Computed values

harmonic transition-state theory on RPBE//rev-vdW-DF2 run on elementary step H2* → 2H* on the Ir(211) surface (remark: it probably has a faster way to split; the saddle is mainly another motion than the bond's breaking) finished: log10 of the forward rate constant in s⁻¹ (200 °C) = 9.0, log10 of the forward rate constant in s⁻¹ (300 °C) = 9.4, log10 of the forward rate constant in s⁻¹ (400 °C) = 9.6, log10 of the backward rate constant in s⁻¹ (300 °C, per site at unit coverages) = 0.9, log10 of the reaction probability per collision from the gas (300 °C) = -2.9
RPBE on rescaled r2SCAN geometries run on AlCV2 [P63/mmc], H interstitial defect (H_i), 1 bar H2 atmosphere, in the absence of compound formation (remark: not checked against measurements) finished: log10 of the solubility in H atoms per host atom (100 °C) = -9.5, log10 of the solubility in H atoms per host atom (400 °C) = -6.9, log10 of the solubility in H atoms per host atom (800 °C) = -5.6